crystal  space group  system  theory  remark  result
L10 FeNi (110) surface  P4/mmm  3.5 Å film  r²SCAN  -  density of states within about 0.2 eV of the Fermi level 0.884 states/eV per atom; spin polarisation near the Fermi level -74.06 %; largest spin moment on one atom 3.114 μB
orthorhombic GeIrPtSi (100) surface  Pmn21  10.8 Å film  GGA-PBEsol  -  density of states within about 0.2 eV of the Fermi level 0.377 states/eV per atom
hexagonal Mg-Pb compound MgPb2  P-6m2  -  LDA  -  density of states within about 0.2 eV of the Fermi level 0.486 states/eV per atom
trigonal lanthanum aluminum germanide LaAl2Ge2 (11-20) surface  P-3m1  6.5 Å film  vdW-DF-C09  -  density of states within about 0.2 eV of the Fermi level 0.325 states/eV per atom
manganese antimonide MnSb  -  (10-10) thin film, about 10 Å thick, with As for the outermost Sb  r²SCAN  -  density of states within about 0.2 eV of the Fermi level 0.371 states/eV per atom; spin polarisation near the Fermi level -7.74 %; largest spin moment on one atom 3.732 μB
monoclinic Hf2Se4Te2Zr  C2/m  two-dimensional crystal, 2 layers  PBE+D3(BJ)  doubtful  density of states within about 0.2 eV of the Fermi level 0.157 states/eV per atom
monoclinic zirconium titanium telluride ZrTiTe4  P2/m  -  LDA  doubtful: the k-mesh, or the interpolation on it, may be too coarse  density of states within about 0.2 eV of the Fermi level 0.385 states/eV per atom
Fe2S3  R-3c  (0001) surface, 9.1 Å film  GGA-PBE  doubtful  density of states within about 0.2 eV of the Fermi level 1.186 states/eV per atom
W2GeSi  P-6m2  -  GGA-PBEsol  -  density of states within about 0.2 eV of the Fermi level 0.324 states/eV per atom; mean Fermi velocity 4.693 10⁵ m/s
rock-salt BiY (001) surface  Fm-3m  15.6 Å film  r²SCAN  -  density of states within about 0.2 eV of the Fermi level 0.090 states/eV per atom
hexagonal strontium aluminum germanide SrAlGe (11-20) surface  P-6m2  6.5 Å film  LDA  -  density of states within about 0.2 eV of the Fermi level 0.386 states/eV per atom
monoclinic Fe-Ni compound Fe3Ni2 (100) surface  C2/m  11.3 Å film  AM05  -  density of states within about 0.2 eV of the Fermi level 1.040 states/eV per atom; spin polarisation near the Fermi level -42.33 %; largest spin moment on one atom 2.611 μB
alpha-TiCl3  R-3  sheet, 2 layers  PBE+D3(BJ)  -  density of states within about 0.2 eV of the Fermi level 0.675 states/eV per atom; spin polarisation near the Fermi level 99.98 %; largest spin moment on one atom 0.835 μB
trigonal niobium carbide Nb2C  P-3m1  -  GGA-PBE  -  density of states within about 0.2 eV of the Fermi level 0.471 states/eV per atom
Au-Ag compound AuAg  -  (11-20) thin film, about 9 Å thick ({110} on the underlying cubic axes), with Mg for the outermost Ag  GGA-PBE  -  density of states within about 0.2 eV of the Fermi level 0.306 states/eV per atom
tetragonal Pt-Ni-Al compound PtNiAl2  I4/mmm  -  GGA-PBEsol  -  density of states within about 0.2 eV of the Fermi level 0.413 states/eV per atom
4Hb-Se2Ta  -  two-dimensional crystal, 2 layers  PBE+D3(BJ)  -  density of states within about 0.2 eV of the Fermi level 0.671 states/eV per atom
Fe3C  -  (100) film, about 8 Å thick, with Os for the outermost Fe  r²SCAN  -  density of states within about 0.2 eV of the Fermi level 0.691 states/eV per atom; spin polarisation near the Fermi level -13.88 %; largest spin moment on one atom 2.922 μB
Li-La-Bi compound Li3LaBi2  -  (10-10) thin film, about 12 Å thick, with In for the outermost Li  RPBE  -  density of states within about 0.2 eV of the Fermi level 0.362 states/eV per atom
ZnSnN2  P-6m2  -  GGA-PBE  doubtful  density of states within about 0.2 eV of the Fermi level 0.117 states/eV per atom
monoclinic niobium molybdenum sulfide NbMoS4  Cm  two-dimensional crystal, 1 layer  PBE+D3(BJ)  -  density of states within about 0.2 eV of the Fermi level 0.521 states/eV per atom
hexagonal Al-Co compound AlCo (11-20) surface  P-6m2  8.1 Å film  GGA-PBE  -  density of states within about 0.2 eV of the Fermi level 0.815 states/eV per atom; spin polarisation near the Fermi level -34.50 %; largest spin moment on one atom 1.162 μB
IrPtSi2  P21/m  (010) surface, 8.9 Å film  GGA-PBEsol  -  density of states within about 0.2 eV of the Fermi level 0.428 states/eV per atom
PtSi  -  (010) film, about 7 Å thick  r²SCAN  -  density of states within about 0.2 eV of the Fermi level 0.354 states/eV per atom
NbBiCl  P3m1  sheet, 2 layers  GGA-PBEsol  -  density of states within about 0.2 eV of the Fermi level 0.550 states/eV per atom
MgAlB4  Immm  (100) surface, 6.1 Å film  r²SCAN  -  density of states within about 0.2 eV of the Fermi level 0.265 states/eV per atom
trigonal gold copper antimonide AuCuSb2 (10-10) surface  P-3m1  7.5 Å film  GGA-PBE  -  density of states within about 0.2 eV of the Fermi level 0.291 states/eV per atom
monoclinic GeNi2Si (010) surface  P21/m  3.4 Å film  r²SCAN  doubtful  density of states within about 0.2 eV of the Fermi level 0.269 states/eV per atom
cubic copper selenide CuSe (110) surface  F-43m  5.7 Å film  PBE+D3  -  density of states within about 0.2 eV of the Fermi level 1.249 states/eV per atom
TiAg  P4/nmm  -  r²SCAN  -  density of states within about 0.2 eV of the Fermi level 0.400 states/eV per atom
monoclinic hafnium telluride HfTe3  P21/m  -  GGA-PBEsol  -  density of states within about 0.2 eV of the Fermi level 0.336 states/eV per atom
Co  -  (111) thin film, about 8 Å thick, with Pd for the outermost Co  LDA  -  density of states within about 0.2 eV of the Fermi level 0.942 states/eV per atom; spin polarisation near the Fermi level -53.30 %; largest spin moment on one atom 1.740 μB